LDA predicts that Mg$_3$Ru$_3$Ga$_2$B [P31m, No. 157] has a density of states within about 0.4 eV of the Fermi level of 0.548 states/eV per atom. HSE06 gives the (110) surface plane of SrCa$_2$Al [P4/mmm, No. 123] (5.3 Å slab) a calculated band gap of 0.00 eV. TM predicts that a neutral S monovacancy (V$_{S}$) (next to 1 Hf and 2 Re) in HfRe$_3$S$_4$Te$_4$ [R3m, No. 160] (vs. pure elements, 24 atoms/cell) (remark: doubtful: it includes the strain energy of another functional's geometry) has a defect formation energy of 3.91 eV. r²SCAN+D3(BJ) predicts that a neutral Sn vacancy (next to 6 S) in a sheet of Sn4TeS7 (36-atom cell) (remark: doubtful) has an electron affinity of 5.42 eV. N12-SX gives the (010) surface plane of ordered Cd$_{0.2}$Zn$_{0.8}$Se$_{0.6}$Te$_{0.4}$ [Imm2, No. 44] (6.3 Å slab) an electron affinity of 3.27 eV. rev-vdW-DF2 gives the (10$\bar{1}$0) surface plane of CaTaN$_2$ [R$\bar{3}$m, No. 166] (5.4 Å slab) a surface energy of 2.22 J/m2. HSE06 predicts that ordered Pb$_2$SnSTe$_{1.5}$Se$_{0.5}$ [Amm2, No. 38] has a density of 7.044 g/cm³, a mean distance to the nearest neighbour of 2.908 Å, a lattice constant a of 6.258 Å, a lattice constant b of 6.258 Å, a lattice constant c of 19.17 Å and a mean distance from Se to its 6 nearest neighbours of 3.194 Å. r²SCAN+SOC gives a neutral Ta monovacancy (V$_{Ta}$) in Hf$_2$Ta$_2$C$_3$N [Pmmm, No. 47] (32 atoms/cell) a density of states within about 0.4 eV of the Fermi level of 0.207 states/eV per atom. r²SCAN predicts that AuAg$_6$In$_2$ [C2/m, No. 12] has a density of states within about 0.4 eV of the Fermi level of 0.269 states/eV per atom, a shear modulus (Hill average) of 24.63 GPa, a Young's modulus (Hill average) of 68.12 GPa, a Poisson's ratio (Hill average) of 0.383, a longitudinal speed of sound in a polycrystal of 3.460 km/s and a transverse speed of sound in a polycrystal of 1.506 km/s. r²SCAN gives a Sn substitutional on Ga (Sn$_{Ga}$) (site 2 of 2) in ordered Ga$_{0.75}$Al$_{0.25}$P$_{0.5}$Sb$_{0.5}$ [Cmm2, No. 35] (site fraction 1/12) a lattice constant a of 8.323 Å, a lattice constant b of 8.218 Å, a lattice constant c of 5.823 Å, a mean distance from the doped site to its 4 nearest neighbours of 2.683 Å and a change in volume per atom of 2.028 %. PBEsol predicts that BaAgI$_3$ [C2/m, No. 12] has a hole mass (harmonic mean over directions) of 0.575 m_e, a shear modulus (Hill average) of 7.72 GPa, a Young's modulus (Hill average) of 20.55 GPa, a Poisson's ratio (Hill average) of 0.330 and a longitudinal speed of sound in a polycrystal of 2.391 km/s. HSE06 predicts that the (001) surface plane of GeTe$_2$ [C2/c, No. 15] (11.5 Å slab) (remark: doubtful: this k-mesh is coarse for a metal) has an ionization energy of 5.83 eV.